{"formula": "Zr-substituted hexagonal MoSi2(10-11) (one Mo site, 4.6 Å below the Si-terminated surface)", "xc": "RPBE on rescaled rev-vdW-DF2 geometries", "remark": "the same calculation in rev-vdW-DF2 missed its lab check on pure metals", "substitution energy (Zr taken from solid Zr, Mo returned to solid Mo) [eV]": 0.24}
{"formula": "amorphous HfF4", "case": "ligand transfer F* + SOCl2 → Cl* + SOFCl, which hands Cl to a top Hf atom (originally bonded to 6 F), 1.39 nm² cell", "xc": "HSE06-D3(BJ)//r2SCAN+rVV10", "remark": "not checked against measurements; one site of one small amorphous model", "adsorption energy before reaction (negative if bound) [eV]": -0.99, "reaction energy (from the separated reactants to the separated products) [eV]": 0.08, "reaction energy (from the separated reactants to the adsorbed products, before desorption) [eV]": -0.21, "desorption energy of the gaseous product [eV]": 0.30}
{"formula": "diffusion of the pair of substitutional Cu and a vacancy on Ti sites along the Σ3 (112)[1-10] symmetric tilt grain boundary in rock-salt TiN", "xc": "DFT (r2SCAN)", "remark": "not checked against measurements", "migration barrier (along [1-10]) [eV]": 2.96, "migration barrier (along [11-1]) [eV]": 4.08, "migration barrier in the easiest direction minus the bulk's [eV]": 0.05, "migration barrier in the easiest direction minus the bulk's, plus the segregation energy [eV]": -1.69}
{"formula": "a-GaZnO (Ga:Zn = 1:1)", "case": "O atom (bonded to 2 Ga and 1 Zn; 3.16 Å from the defect) at an O vacancy (charge +2; the missing O was bonded to 2 Ga and 1 Zn; nearest metals Ga at 2.0 Å, Ga at 2.1 Å, Zn at 2.1 Å, Ga at 2.2 Å and Ga at 3.2 Å)", "xc": "DFT (r2SCAN)", "remark": "such values missed their lab check; a learned potential made the glass; includes a lasting rearrangement of the glass", "quadrupole coupling C_Q of ¹⁷O [MHz]": 5.15, "field-gradient asymmetry η": 0.79}
{"formula": "bare Ir(111)", "case": "C atom (in C4H10AlO; bonded to 3 H and Al) of the adsorbed product of the step AlMe2(OiPr) → AlMe(OiPr)* + Me*, coverage 0.98 per nm²", "xc": "PBEsol ΔSCF on r2SCAN+rVV10 geometries", "remark": "its lab check passed, but had no case like this; the product may have lower forms", "core-level C 1s binding energy (from the Fermi level, calibrated to one measured line) [eV]": 283.15}
{"formula": "Al(C2H5)3 on Al/Rh-terminated RhAl(110) with 3.0 preadsorbed PF3 per nm²", "case": "cell cross-section 1.01 nm^2", "xc": "RPBE//rev-vdW-DF2", "remark": "the same calculation in rev-vdW-DF2 missed its lab check on clean surfaces; a bond is so stretched that an adsorbate may be little more than its pieces; the layer rearranges into a higher form than its reference, and a lower one may exist; an adsorbed state may be short-lived; it may split as it lands", "adsorption energy (negative if bound) [eV]": 1.34, "change in adsorption energy from the clean surface (positive if weaker) [eV]": 1.50}
{"formula": "uncovered (110) face of molybdenum", "case": "Ru atom (bonded to 5 C, and to 4 Mo of the surface) of intact adsorbed (benzene)(1,3-cyclohexadiene)ruthenium, at a coverage of 0.89/nm²", "xc": "PBEsol ΔSCF on r2SCAN+rVV10 geometries", "remark": "not checked against measurements; partly dissociated, with a bond stretched by over 18%; less sure for a transition metal in a compound", "core-level Ru 3d5/2 binding-energy shift (relative to Ru bonded to 10 C in gaseous Ru(C6H6)(chd), after adding the adsorbate-free surface's work function) [eV]": -0.99}
{"formula": "Rh", "sg": "Fm-3m", "case": "solute Al on the (111) surface, unreconstructed, with the B step (close-packed, with a triangular microfacet), on the vicinal (332) surface with terraces 12.3 Å wide, one Al per 8.0 Å of step, with Al in place of a top-layer Rh atom at the step's foot", "xc": "DFT (PBEsol)", "height above the unrelaxed step edge [Å]": -2.12, "offset from the unrelaxed step edge towards the lower terrace [Å]": 0.82, "shortest Al-Rh distance [Å]": 2.57}
{"formula": "CH3C(CH2)OH adsorbate on W(110)", "xc": "r2SCAN+rVV10//rev-vdW-DF2", "remark": "the same calculation in rev-vdW-DF2 missed its lab check", "adsorption energy (negative if bound) [eV]": -2.38, "formation energy (against CH4(g), H2O(g) and H2(g)) [eV]": 1.35}
{"formula": "alpha-Al2O3", "sg": "R-3c", "case": "Hf on Al's site next to interstitial H, net spin 0 μB at charge +2 and 1 μB at charge +1, in a metastable form at charge +2", "xc": "DFT (r2SCAN)", "remark": "one charge is never the lowest (negative U); the pair isn't bound at some charges; this method missed its lab check", "transition level above valence band (+2/+1) [eV]": 4.03, "transition level below conduction band (+2/+1) [eV]": 3.12}
{"formula": "a-InGaO (In:Ga = 1:2)", "case": "O atom (bonded to 2 In and 1 Ga at 1.80 to 2.16 Å), pristine, quenched model 4", "xc": "r2SCAN with semicore states", "remark": "such values missed their lab check; a learned potential made the glass", "quadrupole coupling C_Q of ¹⁷O [MHz]": 4.30}
{"formula": "(111)A-oriented GaAs with a clean 2×2 surface", "case": "reaction As4(g) → As4* (adsorption of a growth species), periodic surface cell, 1.66 nm²", "xc": "RPBE//r2SCAN+rVV10", "remark": "not checked against measurements", "adsorption energy (negative if bound) [eV]": 0.16}